Formula & Symmetry & System & Method & Remark & Result \\
\hline
CrRh$_{2}$Ni$_{5}$ & Pbam & neutral $\mathrm{V_{Ni}}$ center (site 3 of 3), cell size N$_{atoms}$ = 32 & rVV10 & - & average DOS within approximately ±0.4 eV of the Fermi level 1.519 states/eV per atom; electron spin polarization in an energy window around E$_{F}$ -19.05 %; largest single-site spin moment (m$_{max}$) 1.165 μB \\
Mg$_{2}$Ni$_{3}$As & R-3m & - & AM05 & - & average DOS within approximately ±0.4 eV of the Fermi level 0.501 states/eV per atom \\
NbCuSe$_{2}$ & P6$_{3}$mc & neutral $\mathrm{Cu_{i}}$ center, cell size N$_{atoms}$ = 32 & hybrid DFT (HSE06) & - & average DOS within approximately ±0.4 eV of the Fermi level 0.204 states/eV per atom \\
Sc$_{6}$ZrSe$_{8}$ & I4/mmm & $\mathrm{S_{Se}}$ center (6-fold site), 1/16 substitution & hybrid DFT (HSE06) & - & average DOS within approximately ±0.4 eV of the Fermi level 0.394 states/eV per atom \\
Ta2Co & I4/mcm & Al substituting for Co, 1 in 8 & AM05 & doubtful: the average over energy may be far from the value at the Fermi level itself, and can even change the other way & average DOS within approximately ±0.4 eV of the Fermi level 0.969 states/eV per atom \\
AgCuIn$_{4}$ & Cccm & neutral $\mathrm{Cu_{i}}$ center, cell size N$_{atoms}$ = 36 & DFT (r2SCAN) & - & average DOS within approximately ±0.4 eV of the Fermi level 0.328 states/eV per atom \\
SrPd2Au4 & I4/mmm & - & vdW-DF3-opt1 & - & average DOS within approximately ±0.4 eV of the Fermi level 0.377 states/eV per atom \\
CsAgCl3 & I4/mmm & - & DFT (LDA) & doubtful & average DOS within approximately ±0.4 eV of the Fermi level 0.229 states/eV per atom \\
HfZr$_{2}$Ru$_{3}$Ge$_{2}$Si & Amm2 & - & DFT-PBEsol & - & average DOS within approximately ±0.4 eV of the Fermi level 0.473 states/eV per atom \\
L12 TaRh$_{3}$ & - & $\mathrm{Al_{Rh}}$ center, 3.7% Al doping & WC & - & average DOS within approximately ±0.4 eV of the Fermi level 0.561 states/eV per atom \\
Ti$_{2}$NbSn & Fm-3m & neutral $\mathrm{V_{Nb}}$ center, cell size N$_{atoms}$ = 32 & hybrid DFT (HSE06) & - & average DOS within approximately ±0.4 eV of the Fermi level 0.580 states/eV per atom \\
LaRuNAs & P4/nmm & neutral $\mathrm{V_{N}}$ center, cell size N$_{atoms}$ = 32 & TM & - & average DOS within approximately ±0.4 eV of the Fermi level 0.466 states/eV per atom \\
BaAuP & P6$_{3}$/mmc & $\mathrm{Sn_{P}}$ center, 25% Sn doping & DFT-PBEsol & - & average DOS within approximately ±0.4 eV of the Fermi level 0.273 states/eV per atom \\
AgCu6Ga & Amm2 & - & BEEF-vdW & - & average DOS within approximately ±0.4 eV of the Fermi level 0.264 states/eV per atom \\
Ru$_{2}$CuAl$_{3}$ & P4/nmm & - & hybrid DFT (HSE06) & - & average DOS within approximately ±0.4 eV of the Fermi level 0.229 states/eV per atom \\
WPd12 & Im-3 & - & OFR2 & - & average DOS within approximately ±0.4 eV of the Fermi level 1.166 states/eV per atom \\
Ta$_{3}$MoRu$_{10}$Co$_{2}$ & I4/mmm & - & DFT-PBEsol & - & average DOS within approximately ±0.4 eV of the Fermi level 1.055 states/eV per atom; enthalpy of mixing ΔH$_{mix}$ from the P4/mmm end members Ta$_{2}$Ru$_{5}$Co and Mo$_{2}$Ru$_{5}$Co -3.018 meV atom⁻¹ \\
FeRhNi$_{2}$ & P4/mmm & $\mathrm{Cu_{Fe}}$ center, 12.5% Cu doping & DFT (r2SCAN) & - & average DOS within approximately ±0.4 eV of the Fermi level 0.719 states/eV per atom; electron spin polarization in an energy window around E$_{F}$ -39.43 %; net spin magnetic moment per cell 40.7 μB; largest single-site spin moment (m$_{max}$) 3.275 μB \\
Al$_{3}$Se$_{4}$ & C2/m & - & DFT (LDA) & - & average DOS within approximately ±0.4 eV of the Fermi level 0.188 states/eV per atom \\
AuCu2In & I-4m2 & neutral In vacancy, 36-atom cell & r2SCAN+SOC & - & average DOS within approximately ±0.4 eV of the Fermi level 0.292 states/eV per atom \\
Ti4NbCN4 & I4/mmm & neutral Ti vacancy (next to 6 N), 50-atom cell & DFT-PBEsol & - & average DOS within approximately ±0.4 eV of the Fermi level 0.371 states/eV per atom \\
HfZrGe2As2 & P4mm & neutral Hf vacancy, 24-atom cell & DFT (r2SCAN) & - & average DOS within approximately ±0.4 eV of the Fermi level 0.450 states/eV per atom \\
Sc4AgZn & P4/mmm & - & r2SCAN+SOC & - & average DOS within approximately ±0.4 eV of the Fermi level 1.262 states/eV per atom \\
Hf3SnSe6Te2 & - & Br substituting for Te (next to 3 Hf) in a sheet, 1 in 6 & r2SCAN+rVV10 & - & average DOS within approximately ±0.4 eV of the Fermi level 0.131 states/eV per atom \\
Ca$_{2}$Pd$_{4}$AlGe$_{3}$ & P-4m2 & neutral $\mathrm{V_{Pd}}$ center (site 3 of 3), cell size N$_{atoms}$ = 30 & HSE12 & - & average DOS within approximately ±0.4 eV of the Fermi level 0.381 states/eV per atom \\
Nb2MoCu & P4/mmm & neutral Nb-on-Cu antisite, 32-atom cell & DFT (r2SCAN) & - & average DOS within approximately ±0.4 eV of the Fermi level 0.741 states/eV per atom \\
ErCoIn$_{5}$ & P4/mmm & $\mathrm{Mn_{Co}}$ center, 1/4 substitution & DFT (r2SCAN) & doubtful & average DOS within approximately ±0.4 eV of the Fermi level 0.684 states/eV per atom; electron spin polarization in an energy window around E$_{F}$ -44.04 %; net spin magnetic moment per cell 13.23 μB; largest single-site spin moment (m$_{max}$) 3.326 μB \\
InSnSb$_{2}$ & R-3m & - & r2SCAN+SOC & - & average DOS within approximately ±0.4 eV of the Fermi level 0.480 states/eV per atom \\
La$_{2}$Rh$_{3}$Ge & P6$_{3}$/mmc & - & optB86b-vdW & - & average DOS within approximately ±0.4 eV of the Fermi level 0.670 states/eV per atom \\
Lu$_{2}$Ir$_{2}$O$_{7}$ & Fd-3m & - & r2SCAN+rVV10 & - & average DOS within approximately ±0.4 eV of the Fermi level 0.436 states/eV per atom \\
Ba2InTe4 & P21/m & - & r2SCAN+SOC & - & average DOS within approximately ±0.4 eV of the Fermi level 0.082 states/eV per atom \\
HfTa$_{2}$TiO$_{8}$ & Cm & $\mathrm{P_{O}}$ center (site 4 of 8), 1/24 substitution & BEEF-vdW & - & average DOS within approximately ±0.4 eV of the Fermi level 0.269 states/eV per atom \\